DFT results

Ti2TaNbRu4 (P4/mmm), Bi substituting for Ta, 1 in 4; r2SCAN+SOC (remark: doubtful: it includes the strain energy of another functional's geometry); substitutional energy: 2.3 eV
Ba3AlAs3 (Cmce), Cs substituting for Ba (7-fold site), 1 in 12; DFT-PBEsol; substitutional energy: 2.1 eV
orthorhombic InAlPAs (Pmm2), Mg-on-Al substitution, 1 in 8; DFT-PBEsol (remark: doubtful); substitutional energy: 0.7 eV
trigonal NbSi$_{2}$C$_{3}$ (P3m1), N-on-C substitution (next to 1 Nb and 3 Si), 1 in 12; PET-OMat-S (machine-learned potential); substitutional energy: -1.7 eV
monoclinic In$_{3}$Ga$_{3}$P$_{2}$As$_{4}$ (P2), C-on-P substitution, 1 in 4; PBE+D3(BJ); substitutional energy: 3.0 eV
triclinic silica (SiO$_{2}$) (P1), N-on-O substitution (site 6 of 8), 1 in 16; SevenNet-l3i5 (machine-learned potential); substitutional energy: 5.4 eV
monoclinic YNbSe$_{4}$ (P2/m), Ti-on-Nb substitution, 1 in 4; optB88-vdW (remark: doubtful: it includes the strain energy of another functional's geometry); substitutional energy: -0.8 eV
trigonal In$_{2}$Ga$_{3}$AlN$_{6}$ (P3m1), Se-on-N substitution (site 3 of 6), 1 in 24; MACE-MPA-0 (machine-learned potential); substitutional energy: 1.3 eV
WZ indium phosphide, Ge-on-In substitution, 1 in 18; PBE+D3(BJ) (remark: doubtful: it includes the strain energy of another functional's geometry); substitutional energy: 1.0 eV
LiTi3S6 (P-3m1), Zr substituting for Ti (site 1 of 2), 1 in 12; DFT (LDA) (remark: doubtful: it includes the strain energy of another functional's geometry); substitutional energy: -0.3 eV
half-Heusler lithium zinc nitride, Mg-on-Li substitution, 1 in 16; r2SCAN+D3(BJ) (remark: doubtful: it includes the strain energy of another functional's geometry); substitutional energy: 1.6 eV
PbSnSSe (Pmm2), Sb substituting for Se, 1 in 8; DFT-PBEsol (remark: doubtful: it includes the strain energy of another functional's geometry); substitutional energy: 1.4 eV
Sr4Sn2BiSbP4 (Fmm2), Ba substituting for Sr (next to 5 P and 1 Sn), 1 in 8; PBE+D3 (remark: doubtful: it includes the strain energy of another functional's geometry); substitutional energy: 0.2 eV
monoclinic LiAgCl$_{2}$ (C2/m), Cd-on-Li substitution, 1 in 8; SevenNet-0 (machine-learned potential); substitutional energy: 1.8 eV
δ-MoN (P63mc), Sb substituting for Mo (site 2 of 2), 1 in 16; PET-OMat-S (machine-learned potential); substitutional energy: 5.3 eV
Sn3SiGe2C6 (Cm), Ga substituting for Ge, 1 in 6; DFT (LDA) (remark: doubtful: it includes the strain energy of another functional's geometry); substitutional energy: 0.6 eV